Computed values

## ZrCp(NMe2)3 adsorbed on bare rutile SnO2(110), intact molecule, surface coverage 0.78 nm^-2
r2SCAN+rVV10 results
remark: partly dissociated, with a bond stretched by over 18%
change in nonlocal dispersion energy on adsorption: -1.37 eV

## a-InGaZnO (In:Ga:Zn = 2:1:3), O atom (neighbours Zn at 1.95 Å (which has 4 O), In at 2.12 Å (6 O), In at 2.22 Å (6 O), Zn at 2.26 Å (6 O)), defect-free quenched configuration #3, spectral broadening 1 eV, measured ZnO peak used as the energy calibration standard
r2SCAN with half a core hole results
remark: not checked against measurements; a learned potential made the glass
O K-edge absorption cross section at the 1st of 4 peaks: 1.02 Mb
O K-edge XANES peak height (absolute cross section, 2nd of 4 peaks): 0.92 Mb
O K-edge absorption cross section at the 3rd of 4 peaks: 0.87 Mb
photoabsorption cross-section σ at O K-edge peak 4 of 4: 0.41 Mb

## monoclinic HfO2 [P21/c, No. 14], zirconium incorporated on the hafnium sublattice next to an oxygen vacancy defect, charge +1, spin 1/2, on the O site with 3 Hf at a mean 2.08 Å, about C1 symmetry, nucleus: Hf with 6 O at 2.03 to 2.16 Å, 4.1 Å from the atom with the most spin
HSE06 results
remark: the isotropic part lacks core polarization
¹⁷⁷Hf isotropic hyperfine parameter a_iso: 91.8 MHz
axial part (A∥ − A_iso)/2 of the ¹⁷⁷Hf hyperfine tensor: 8.12 MHz

## bare β-Si3N4(0001), surface Si atom (bonded to H and 3 N; 0.2 Å below the adsorbate-free surface's top heavy atom; Si-N 1.74 to 1.77 Å; one of 2 alike) beside reacted trisilylamine (split into H6NSi3 (on N and Si) and 3 × H (on Si)), coverage 0.67 per nm²
r2SCAN on r2SCAN+rVV10 geometries results
remark: the surface is metastable, as it has a lower form; other products may be lower
ground-state q_Bader(Si): 2.96 e
net Bader charge of the core-ionized silicon atom, core-hole charge included: 2.69 e
initial-state Si 2p3/2 CLS range over like atoms (max − min): 0.49 eV

## α-cristobalite SiO2(101) with 2.4 OSiMe3 and 2.4 OH per nm², surface C atom (bonded to 3 H, and to C of the adsorbate; 1.3 Å below the adsorbate-free surface's top heavy atom) beside reacted C2H2 (turned into C3H5 (with CH3 from the slab, on Si)), coverage 0.61 per nm²
PBEsol ΔSCF on r2SCAN+rVV10 geometries results
remark: its lab check passed, but had no case like this; one of several forms of this termination; other products may be lower
C 1s binding energy (referenced to the vacuum level of the adsorbate-free surface, calibrated to one measured line): 289.30 eV

## 4H-SiC [P63mc], P on C's site next to P on Si's site, 4H polytype, charge 0, Cs symmetry, local vibrational mode: the 2nd highest of 3, mostly of atoms other than the defect's P, in a phonon gap
RPBE at r2SCAN's lattice results
remark: its lab check passed, but had no case like this
harmonic frequency ω: 711 cm-1

## a-InGaZnO (In:Ga:Zn = 3:1:1), In atom (bonded to 6 O at 2.09 to 2.35 Å), pristine structure from quench run 7
r2SCAN results
remark: such values missed their lab check, which had only other elements; a learned potential made the glass; the sign means little, as η is near 1
¹¹⁵In NQCC (C_Q): 124 MHz
EFG asymmetry parameter η: 0.95

## surface reaction AlH(CH3)2(ads) → Al(CH3)2(ads) + H(ads) on RhAl(110) (Al/Rh termination, Al precoverage 15.8 nm⁻²), 1.01 nm² of surface per periodic cell
rev-vdW-DF2 results
remark: this method missed its lab check on clean surfaces' barriers; the surface itself rearranges; the clean surface was searched harder than the layer; the clean surface's value is doubtful
ΔETS relative to the clean surface (gas-phase reference for both): 1.21 eV